Computed values

PBEsol ΔSCF on r²SCAN+rVV10 geometries run on amorphous SiO2 with 4.1 OH per nm², surface O atom (bonded to Si, and to Hf of the adsorbate; 0.5 Å below the adsorbate-free surface's top heavy atom; one of 2 alike) beside the adsorbed product of the step O-H* + O-HfCl3* → (O)2HfCl2* + HCl (earlier: HfCl4 binds at O-H and loses Cl as HCl), coverage 0.69 per nm² (remark: its lab check passed, but had no case like this; one small patch, and a learned potential made the glass; the surface is metastable, as it has a lower form; the product may have lower forms) finished: O 1s binding energy (referenced to the vacuum level of the adsorbate-free surface, calibrated to one measured line) = 537.61 eV, O 1s chemical shift referenced to the substrate's own O 1s line = -0.55 eV
r²SCAN ΔSCF on r²SCAN+rVV10 geometries run on HfO2(001) (monoclinic, fluorinated, bridging F: 7.6 nm⁻²), surface O atom (bonded to H and 2 Hf; 0.1 Å below the adsorbate-free surface's top heavy atom) beside reacted HF (split into F (on Hf) and H (on O)), coverage 0.95 × 10¹⁴ cm⁻² (remark: its lab check passed, but had no case like this; one of several forms of this termination; the surface is metastable, as it has a lower form; other products may be lower) finished: O 1s binding energy (referenced to the vacuum level of the adsorbate-free surface, calibrated to one measured line) = 538.12 eV, O 1s chemical shift referenced to the substrate's own O 1s line = 1.68 eV, initial-state contribution to the O 1s core-level shift relative to the substrate peak = 0.43 eV, core-hole screening contribution to the O 1s BE shift relative to the substrate signal = 1.25 eV
r²SCAN ΔSCF on r²SCAN+rVV10 geometries run on amorphous Al2O3 bearing 7.2 OH groups per square nanometer, surface O atom (bonded to H and 2 Al; donating an H bond to O; 2.5 Å below the adsorbate-free surface's top heavy atom) beside intact adsorbed SiCl2, coverage 0.90 × 10¹⁴ cm⁻² (remark: its lab check passed, but had no case like this; one small patch, and a learned potential made the glass; the surface is metastable, as it has a lower form; at best metastable, as a reacted form is lower; a bond of the surface opens) finished: O 1s binding energy (referenced to the vacuum level of the adsorbate-free surface, calibrated to one measured line) = 538.08 eV, O 1s chemical shift referenced to the substrate's own O 1s line = 2.05 eV, initial-state contribution to the O 1s core-level shift relative to the substrate peak = 1.46 eV, core-hole screening contribution to the O 1s BE shift relative to the substrate signal = 0.59 eV